First-principles data

Formula & Symmetry & Case & Functional & Remark & Result \\
\hline
Cu6 In1 Ti1 & Pmm2 & m/n superlattice, m = 1, n = 1 & r²SCAN & - & ρ$_{calc}$ 8.550 g cm⁻³; mean distance to the closest neighbouring atom 2.547 Å; a-axis lattice constant 4.347 Å; cell parameter along the b axis 5.246 Å; c 4.633 Å; Ti–neighbour distance averaged over the 12 closest atoms 2.650 Å \\
Nb3 Ru2 V3 & Amm2 & m/n superlattice, m = 1, n = 1 & r²SCAN & - & V/N 15.1 Å^3/atom \\
Al2 S2 Te1 & I4$_{1}$md & - & GGA-PBEsol & - & bulk elastic modulus 28 GPa \\
Cu1 Ni1 Rh8 & P4/mmm & m/n superlattice, m = 1, n = 1 & GGA-PBEsol & - & E$_{form}$ 0.04 eV per atom \\
In1 N2 Sc1 & P$\bar{4}$2$_{1}$m & m/n superlattice, m = 2, n = 2 & evGW@r2SCAN & - & onset of the high-absorption region (α ≥ 10/μm) 3.558 eV; optical reflectivity at a wavelength of 589 nm 17.85 %; n(589 nm) 2.463; extinction coefficient κ (λ = 589 nm) 0.000; n(193 nm) 2.646; extinction coefficient κ (λ = 193 nm) 1.802 \\
CoPdMnNi & R3m & 1 + 1 superlattice & GGA-PBEsol & doubtful & ρ$_{calc}$ 10.06 g cm⁻³; mean distance to the closest neighbouring atom 2.443 Å; a-axis lattice constant 2.544 Å; c 24.66 Å; Ni–neighbour distance averaged over the 12 closest atoms 2.545 Å; Mn–neighbour distance averaged over the 12 closest atoms 2.526 Å \\
Bi1 Gd2 O2 & I4/mmm & - & r²SCAN & - & density of states N(E) averaged over approximately E$_{F}$ ± 0.4 eV 0.128 states/eV per atom; spin polarization near E$_{F}$ -3.29 %; largest on-site spin moment 6.914 μ_B \\
La1 P4 Sc1 Zr2 & P2/m & m/n superlattice, m = 1, n = 1 & HSEsol & - & calculated bandgap energy 0.00 eV \\
AuInGeSe2S2 & C2 & 1 + 1 superlattice & LDA & doubtful: it includes the strain energy of another functional's geometry & E$_{form}$ -0.34 eV per atom \\
Ag1 Au1 La2 O4 & P$\bar{1}$ & m/n superlattice, m = 1, n = 1 & HSE & - & Ag–neighbour distance averaged over the 2 closest atoms 2.186 Å \\
Lu3AlO & Pm-3m & - & GGA-PBEsol & - & E$_{form}$ -1.35 eV per atom \\
1T-palladium ditelluride & - & - & LDA & - & density of states N(E) averaged over approximately E$_{F}$ ± 0.4 eV 0.480 states/eV per atom \\